| Crystal | Space group | Functional | Result |
|---|---|---|---|
| KLiCuI3 | P21/m | r²SCAN+rVV10 | absolute value of eQV_zz/h at the lithium nucleus 0.019 MHz; Li NQR frequency ν_NQR (highest line) 0.009 MHz; EFG tensor eigenvalue Vzz for Cu -1.28 ×10²¹ V/m²; EFG asymmetry parameter η at the Cu site 0.21; absolute value of eQV_zz/h at the copper nucleus 6.78 MHz; Cu NQR frequency ν_NQR (highest line) 3.42 MHz |
| Ga2PdRhSc4 | R-3m | DFT-r2SCAN | formation energy from the elements -0.80 eV/atom |
| AcInP2O8 | P-3 | DFT-r2SCAN | EFG tensor eigenvalue Vzz for In -7.08 ×10²¹ V/m²; EFG asymmetry parameter η at the In site 0.00; absolute value of eQV_zz/h at the indium nucleus 132 MHz; In NQR frequency ν_NQR (highest line) 22.0 MHz; EFG tensor eigenvalue Vzz for Ac -16.0 ×10²¹ V/m²; EFG asymmetry parameter η at the Ac site 0.00 |
| Ca4Se3S | P4/mmm | r²SCAN + spin-orbit coupling | spin-orbit split-off energy 0.35 eV; spin splitting of the valence band 0.00 meV; spin-splitting coefficient αVB 0.00 eV Å; spin-orbit-induced spin splitting in the conduction band 0.00 meV; coefficient α of the linear-in-k spin splitting in the conduction band 0.00 eV Å |